First-principles data

PBEsol+D3(BJ) run on La3CuSnSe7 (space group P63), +2% biaxial strain in the (0001) plane finished: computed band-gap energy = 1.43 eV
PBEsol run on Ge₃Si₄C₃ (space group #8), at 12 GPa (remark: doubtful: the k-mesh, or the interpolation on it, may be too coarse) finished: electronic density of states near the Fermi level (within about 0.2 eV) = 0.123 states/eV per atom
PET-OMat-S (machine-learned potential) run on Hf₆NiGa₂ (space group #189) (remark: without LO-TO splitting) finished: highest optical phonon frequency at Γ = 215 cm⁻¹
HSE06 run on Ca₃Sc₃Sn₂TaO₁₄ (space group #150) finished: V/N = 14.1 Å3/atom
PBEsol run on LuNiF5 (space group C2/c) finished: maximum site-projected spin moment = 1.715 μ_B
MACE-MPA-0 (machine-learned potential) run on MnFe₃PtNi₃ (space group #8), +3.6% shear strain between [010] and [001] (remark: not the ground state) finished: strain energy per atom = 4.593 meV per atom, shear stress σ_s = 3.360 GPa
HSE06 run on Zr₂InB (space group #166) finished: computed band-gap energy = 0.00 eV
rVV10 run on CH₇P₇O₄ (space group #7), -1% biaxial strain in the (100) plane finished: strain energy per atom = 0.276 meV per atom, average in-plane normal stress (+ tensile, − compressive) = -0.295 GPa